Simulation summary

Compound & Symmetry & Case & Method & Remark & Result \\
\hline
pristine ($\bar{1}$11) facet of m-HfO$_{2}$ & - & surface Hf atom (bonded to 6 O, and to N of the adsorbate; 0.9 Å below the adsorbate-free surface's top heavy atom) beside reacted SiH2(NHtBu)2 (split into C4H12NSi (on Hf and O) and C4H10N (on Hf)), θ = 0.76 nm⁻² & r²SCAN on r²SCAN+rVV10 geometries & other products may be lower & ground-state Bader charge of Hf 2.64 e; net Bader charge of the core-ionized hafnium atom, core-hole charge included 2.75 e \\
TiN(001)/m-HfO$_{2}$(010)/TiN(001) stack with 7.5 extra O atoms per nm² & - & Hf atom (bonded to 7 O at 2.08 to 2.26 Å; 5.5 Å into the monoclinic HfO2(010) from the electrode's outer plane) in a stack & r2SCAN & one small model of the interface & ground-state Bader charge of Hf 2.74 e; screening charge (electrons gained) on the core-hole atom in bands within roughly 1 eV of E$_{F}$ 0.30 \\
amorphous SiO2 with 4.1 OH per nm² & - & Hf atom (in C11H24HfN3; bonded to 3 N and 5 C, and to O of the surface) of reacted HfCp(NMe2)3 (turned into C11H24HfN3 (with H from the slab, on O)), coverage 0.69 per nm² & r²SCAN on r²SCAN+rVV10 geometries & one small patch, and a learned potential made the glass; the surface is metastable, as it has a lower form; other products may be lower & ground-state Bader charge of Hf 2.38 e; net Bader charge of the core-ionized hafnium atom, core-hole charge included 2.35 e; adsorbate Bader electron gain in the core-hole state (overstates charge transfer) 0.17 \\
ordered Hf$_{0.5}$Zr$_{0.5}$O$_{2}$ & Pc & F-Si pair (F$_\text{O}$–Si$_\text{Hf}$), polar orthorhombic phase, Hf and Zr in alternate (001) planes, charge +1, on the O site with 2 Hf at 2.04 to 2.13 Å and 1 Zr at 2.17 Å, atom: Hf with 1 F at 2.07 Å and 6 O at 2.10 to 2.22 Å, 2.1 Å from the defect & r2SCAN & - & ground-state Bader charge of Hf 2.68 e; change in Hf Bader charge relative to the perfect crystal 0.02 e \\